Simulation summary

polar-face SiO2/4H-SiC structure with one Si atom near the interface replaced by P, 3.2 Å into the 4H-SiC from interface 1, the Si face, (0001), of 4H-SiC against SiO2
functional: HSE06
remark: one site in one model; one charge is only metastable; this method missed its lab check
transition level above valence band of 4H-SiC (+1/0): 3.40 eV
transition level above valence band of 4H-SiC (0/-1): 3.44 eV

bare Mo(110), C atom (bonded to O and 2 C, and to Mo of the surface; one of 2 alike) of intact adsorbed 2,2,6,6-tetramethyl-3,5-heptanedione (enol), coverage 0.65 per nm²
functional: PBEsol ΔSCF on r2SCAN+rVV10 geometries
remark: its lab check passed, but had no case like this
core-level C 1s binding energy (from the Fermi level, calibrated to one measured line): 285.31 eV

anatase TiO2 (I41/amd) doped with F on 3.12% of the O sites (1.8×10²¹ cm⁻³), periodic array of neutral dopants, at the undoped r2SCAN lattice, no spin-orbit coupling
functional: r2SCAN
remark: not checked against measurements
Fermi level above the conduction band edge (undoped host with as many electrons in rigid bands): 0.449 eV
density of states at the Fermi level (undoped host with as many electrons in rigid bands): 8.6e+21 per eV per cm³

unsupported (100) nanosheet comprising 6 cationic layers of orthorhombic Pca21-Hf0.5Zr0.5O2, polar axis c, Hf and Zr in alternate planes, 1×2 cell, bare, doped with 1 Y for Hf and 1 interstitial H per 51 Å² cell, dopants in the outermost cation layer at the face with the lower vacuum level before doping
functional: r2SCAN+rVV10
remark: not checked against measurements; the doped film is only metastable
mean effective coordination number of Y: 4.2
mean bond length of Y: 2.183 Å
mean Bader charge of Y: 2.24 e
shortest distance from Y to H: 3.01 Å
mean change in the bond vectors far from the dopants: 0.00 Å

amorphous gallium-zinc oxide (1:1 Ga:Zn), O atom (neighbours Ga at 1.86 Å (which has 4 O), Ga at 1.86 Å (5 O), Zn at 2.21 Å (4 O), Zn at 2.27 Å (5 O); 2.61 Å from the defect) at an O vacancy (charge +2; the missing O was bonded to 2 Ga and 1 Zn; nearest metals Zn at 1.5 Å, Ga at 2.1 Å, Ga at 2.9 Å, Zn at 3.1 Å and Ga at 3.3 Å)
functional: LAK with a full core hole on r2SCAN geometries
remark: such values missed their lab check; a learned potential made the glass; includes a lasting rearrangement of the glass
shift of the onset of the O K-edge absorption (relative to the same atom without the defect): -0.37 eV
shift of the centroid of the O K-edge absorption (relative to the same atom without the defect): -0.31 eV

Si(100)-(2×1) surface with every surface dimer terminated by one H per atom, etch step I(g) → I (on its neighbour Si), with the surface's Si-Si (the named bond) parted, and Si-H formed (the first reaction of I• near the Si-Si dimer bond of (*Si)2(*SiH)SiI), 1.18 nm² cell
functional: r2SCAN+rVV10
remark: this method missed its lab check on barriers; a barrierless path may exist; another bond may react more easily; semilocal DFT tends to lower or remove radicals' barriers; the etchant has already bound at the start; the saddle may be that of another motion
activation barrier (from the start of the path): 0.03 eV
overall barrier (largest rise from any state to a later one): 0.03 eV

monoclinic zirconium dioxide (space group P21/c, no. 14), C-for-O substitution adjacent to a F-for-O substitution, charge 0, spin 1/2, on the O site with 4 Zr at a mean 2.21 Å and the O site with 3 Zr at a mean 2.09 Å, about C1 symmetry, nucleus: Zr with 5 O at 2.09 to 2.17 Å, 1 F at 2.22 Å and 1 C at 2.24 Å, 2.24 Å from the atom with the most spin
functional: HSE06
remark: this charge is never the stable one
quadrupole coupling eQVzz/h of ⁹¹Zr: -39.0 MHz
field-gradient asymmetry η: 0.59
net spin on the atom (in its Voronoi cell): 0.066 electrons
net s spin on the atom (in its PAW sphere): 0.012 electrons
net p spin on the atom (in its PAW sphere): 0.006 electrons
net d spin on the atom (in its PAW sphere): 0.042 electrons

w-aluminum nitride, Ca-for-Al substitution adjacent to a vacancy on the N sublattice, net spin 1 μB at charge +1 and 0 μB at charge 0
functional: HISS
mass-weighted displacement ΔQ between the charge states (+1/0): 3.46 amu^½ Å
largest displacement of an atom between the charge states (+1/0): 0.54 Å

aqueous [V(NH3)(OH)(H2O)4]²⁺, octahedral, triplet
functional: ωB97M-V/SMD//B3LYP-D4 with 12 explicit outer waters
total intrinsic atomic orbital charge on the outer waters: 0.54 e

m-phase ZrO2 (P21/c) containing lanthanum at 6.25% and tungsten at 3.12% of all cations, stress-free, one quasi-random Zr29La2WO64 cell
functional: LDA
remark: not checked against measurements
energy relative to the polar Pca21 phase: -18.9 meV per formula unit

bixbyite yttria, Si-for-Y substitution adjacent to H at an interstitial site, charge +2, on the Y site with 6 O at 2.25 to 2.33 Å
functional: r2SCAN
remark: such values missed their lab check, which had only other elements
initial-state Y 3d binding-energy shift from the perfect crystal (one atom 4.8 Å from the defect's centre): 0.82 eV

Nb(110) (clean surface), ordered monolayer of the carboxylic acid C9H18O2 (R-COOH → RCOO* + ½ H2, R = octyl), 3.72 molecules per nm², 2 per cell
functional: r2SCAN+rVV10 on rev-vdW-DF2 geometries
remark: not checked against measurements
work function of the uncoated surface: 4.67 eV